First-principles data

| compound | space group | functional | DOS at the Fermi level [per eV per atom] |
|---|---|---|---|
| Sn5Tl4Sb8Se24 | No. 12 | r2SCAN+rVV10 | 0.087 |
| Cu2Na2S3 | No. 12 | r²SCAN | 0.59 |
| SrRhBi3 | Pmn21 | r2SCAN+rVV10 | 0.54 |
| LaFeCoGe2 | I-4m2 | r²SCAN | 0.51 |
| SrLa2Ir | R3m | r²SCAN | 0.76 |
| Ti4HfSe10 | No. 164 | r2SCAN+rVV10 | 0.12 |
| In2Pd4Ba3 | No. 12 | r²SCAN | 0.43 |
| Ce2RhIr | P21/m | r²SCAN | 1.22 |